Computed values

LuCu2 (Imma), (001) slab, terminated by 2 Cu over Lu / r2SCAN / WF: 4.08 eV
ordered Ba0.25Sr0.75F2 (Pm-3m), La_Sr center / r2SCAN with HSE06 band edges (remark: further charges may be stable) / N_unpaired (q = +1): 0.00 / N_unpaired (q = 0): 1
tetrabasic lead sulfate (Pb5O4(SO4)), Sr_Pb center, crystallographic site 4e at (0.14, 0.59, 0.38), synthesis conditions most favoring the defect / r2SCAN with HSE06 band edges / defect formation energy ΔHD,q (q = 0, EF = EV): 1.03 eV
V4Co5Sb5 (I-4), (110) slab, terminated by Co over VSb, from the bulk band edges / r2SCAN / E_vac − E_VBM: 4.65 eV
PtAuF6 (P-1), (100) slab, terminated by a half layer of AuF2 over F, from the bulk band edges / r2SCAN / EA: 7.31 eV
Ti2CN (P4/mmm), dilute Al solute / r2SCAN (remark: it replaces Ti) / dissolution enthalpy under solute-saturated conditions: 1.35 eV / volume change of the host lattice: -1.5 Å³ per solute atom
EuAl2Ge2 (P-3m1), (10-10) slab, terminated by Eu over AlGe and, on the other side, terminated by AlGe over AlGe / r2SCAN / mean surface energy γ: 1.07 J/m² / half the trace of the mean surface stress tensor (tensile positive): 0.6 N/m
monoclinic lanthanum dititanate, Cl_O center, Wyckoff position 2a at (0.4, 0.76, 0.06), chemical potentials most favourable to the defect / r2SCAN with HSE06 band edges (remark: further charges may be stable) / defect formation energy ΔHD,q (q = +1, EF = EV): -2.30 eV
Zn2GaF8 (P-1) / r2SCAN+rVV10 / magnetic moment: 0.09 μB/atom
Ba3Ga3NbSi2O14 (P321), (11-20) surface, ending in 2 Ba over 2 O and, on the other side, ending in Ga over 2 O / r2SCAN / mean surface energy γ: 1.33 J/m² / half the trace of the mean surface stress tensor (tensile positive): 0.1 N/m
zinc blende Si0.5Ge0.5, P_Si-Vac_Si, alloy in an ordered configuration / r2SCAN (remark: P_Si–v_Si(-1) can rearrange into a lower defect; P_Si–v_Si can rearrange into a lower defect; P_Si(+1) can rearrange into a lower defect) / association energy (isolated defects minus complex) for P_Si• + Vac_Si′′ -> (P_Si–Vac_Si)′: 0.76 eV
CuC2N3 (Cmcm), N vacancy, site 4c at 0 0.28 0.25, in equilibrium with the phases into which the crystal would decompose / r2SCAN+rVV10 with HSE06 band edges / defect formation energy ΔHD,q (q = +1, EF = EV): 0.52 eV / defect formation energy ΔHD,q (q = 0, EF = EV): 2.30 eV / defect formation energy ΔHD,q (q = -1, EF = EV): 4.78 eV